Computed values

| Crystal | Symmetry | Functional | Result |
|---|---|---|---|
| Mg<sub>2</sub>Cu<sub>2</sub>Zn | Immm | r2SCAN | Cu 3d orbital occupancy per atom 9.8; occupied Cu 3d band centre relative to E<sub>F</sub> -3.31 eV; Zn 3d orbital occupancy per atom 10; occupied Zn 3d band centre relative to E<sub>F</sub> -7.49 eV |
| Rb3Ac3NpSe8 | R-3m | r²SCAN+rVV10 | conduction-band density-of-states effective mass 6.8 m_0; effective density of states in the conduction band at 300 K 4.5e+20 cm^-3; energy distance to the next-lowest conduction band with the same spin orientation 0.00 eV; hole eff. mass 3.5 m_0; effective hole mass for density of states calculations 3.1 m_0; effective density of states in the valence band at 300 K 1.4e+20 cm^-3 |